Q: What does DFT-r2SCAN give for Y6MgIn (P4/mmm)?
A: The C11 is 66.6 GPa, the C12 is 33.8 GPa, the C13 is 29.5 GPa, the C33 is 69.8 GPa, the C44 is 30.0 GPa and the C66 is 32.3 GPa.

Task: estimate the DFT-r2SCAN result for ZrNbAlC (P6̄m2).
Answer: C11 299 GPa, C12 88.9 GPa, C13 98.1 GPa, C33 265 GPa and C44 119 GPa

Q: What does r2SCAN+U give for YAg₃Co₄O₁₂ (Im3̄)?
A: The C11 is 424 GPa, the C12 is 136 GPa and the C44 is 120 GPa.

Task: estimate the DFT-r2SCAN result for ScZr₅Ru₄ (P4/mmm).
Answer: C11 295 GPa, C12 81.5 GPa, C13 86.3 GPa, C33 145 GPa, C44 66.1 GPa and C66 56.3 GPa